DFT results

a-In–Ga–Zn–O with cation ratio In:Ga:Zn = 2:2:1, Ga atom (bonded to 4 O; 3.87 Å from the defect) at interstitial H (charge -1; as H on metal; nearest metals Ga at 1.6 Å, Ga at 2.4 Å, Zn at 2.5 Å, Zn at 3.0 Å and In at 3.5 Å); HSE06 on r²SCAN geometries (remark: such values missed their lab check; a learned potential made the glass; usually not the lowest form at this charge; includes a lasting rearrangement of the glass); NQCC C_Q for Ga-71 -27.2 MHz
oxygen interstitial defect in a-Ga-Zn-O, Ga/Zn = 1/5, site optimized at q = 0 to a peroxide unit, with Zn neighbors 2.01, 2.05 and 2.08 Å from one O and 2.00 and 2.14 Å from the other; HSE06 (relaxed in HSE06) (remark: a learned potential made the glass; not checked against measurements, and a related check on crystals missed; one site in one model; includes a lasting rearrangement of the glass; a lower form of another sort isn't counted); correlation energy U -1.22 eV
H/Si(100)-(2×1) (1 H on each dimer atom), ordered monolayer of the alkene C12H7F17 (Si-H* + R-CH=CH2 → Si-CH2CH2R*, R = 1H,1H,2H,2H-perfluorodecyl), molecules packed at 3.38 per nm², 2 to a cell; r²SCAN+rVV10 on rev-vdW-DF2 geometries (remark: not checked against measurements); ΔE_rxn per molecule (vs uncoated surface + gas, negative if favourable) -2.36 eV
InGaZnO4 (IGZO) [P2/m], antisite gallium on the zinc sublattice complexed with an indium vacancy, Ga and Zn ordered in rows, charge -1, spin 1/2, on the In site with 6 O at a mean 2.19 Å, about Cs symmetry, nucleus: In with 6 O at 2.10 to 2.27 Å, 2.22 Å from the atom with the most spin, mean of 2 alike; PBEsol on HSE06 geometries; ¹¹⁵In nuclear quadrupole coupling constant 135 MHz; site spin magnetisation (Voronoi-cell integration) -0.004 electrons
zinc-blende gallium(III) arsenide [F-43m], antisite gallium on the arsenic sublattice, charge +1, spin 3/2, about Td symmetry, nucleus: Ga with 4 As at 2.45 to 2.47 Å, 6.21 Å from the atom with the most spin, mean of 12 alike; r²SCAN on HSE06 geometries (remark: the ground state is unsure; the isotropic part lacks core polarization; in a test radical the isotropic part was over 25% off the all-electron value); gallium-69 contact hyperfine constant 9.53 MHz; ⁶⁹Ga anisotropic hyperfine parameter b (A∥ = a + 2b) 2.26 MHz
HfZrO4 (HZO) [Pc], aluminum incorporated on the hafnium sublattice, polar orthorhombic phase, Hf and Zr in alternate (001) planes, charge -1, atom: O with 1 Al at 2.04 Å, 2 Zr at 2.10 to 2.26 Å and 1 Hf at 2.33 Å, 2.0 Å from the defect; PBEsol ΔSCF on r²SCAN geometries (remark: such values missed their lab check); O 1s binding energy shift with respect to the corresponding site in the pristine bulk -0.48 eV; O 1s core-level binding energy shift relative to the average over O sites in the perfect crystal -0.25 eV
gas-phase reaction [Cu(OiPr)]2 → 2 Cu(OiPr); a collision-limit estimate on PBE0-D3(BJ) (remark: not checked against measurements); log₁₀ of the upper-bound high-pressure-limit rate coefficient in s⁻¹ at 200 °C -4.9; log₁₀ of the upper-bound high-pressure-limit rate coefficient in s⁻¹ at 300 °C -0.7; log₁₀ of the upper-bound high-pressure-limit rate coefficient in s⁻¹ at 400 °C 2.3
B at the (11-23)[1-100] symmetric tilt grain boundary in hcp Ru, one solute atom per 0.83 nm²; PBEsol (remark: only its sign in r2SCAN was checked against measurements); Rice-Wang embrittlement energy per solute atom, signed negative for embrittlers and positive for cohesion enhancers, solute at its lowest-energy site on either fracture surface 0.21 eV